## adsorbate-free Si(001)-(2×1), reaction Si4H10(g) → Si2H5* + Si2H5* (dissociative adsorption; the two halves go to facing atoms of two dimer rows) at whichever two nearby dimer atoms give the lowest path (bare Si and bare Si), 2.36 nm² cell
r2SCAN+rVV10 results
remark: a state with two lone dangling bonds may have a lower, spin-polarized form
bond length r(Si–Si) in the reaction product (shorter of two bonds created): 2.34 Å
newly formed Si–Si bond length in the product (longer of two): 2.35 Å

## Si(001) 2×1 surface, H-terminated away from the reaction site, with one Sn atom immediately beneath the site, reaction SiH2Cl2(g) → SiH2Cl* + Cl* (dissociative adsorption) at the two atoms of one dimer (bare Si and bare Si), 2.36 nm² cell
r2SCAN+rVV10 results
bond distance of the new Si-Si bond in the product state: 2.33 Å
new Cl-Si bond length in the product: 2.09 Å

## Si0.5Ge0.5(100)(2×1) at 1 ML H coverage (one H on each dimer atom), reaction Si-H* + SiH4 → Si-SiH3* + H2, 1.22 nm² cell
r2SCAN+rVV10 results
remark: one random arrangement of the alloy; other bonds change too
length of the new Si-Si bond in the product: 2.33 Å

## otherwise H-covered 4H-SiC(11-20), reaction SiCl2(g) → SiCl2* (addition to dangling bonds; the Si atom bridges the two sites) at two bonded surface atoms (bare Si and bare C), 1.07 nm² cell
r2SCAN+rVV10 results
bond distance of the new Si-Si bond in the product state: 2.26 Å
new Si-C bond length in the product: 1.91 Å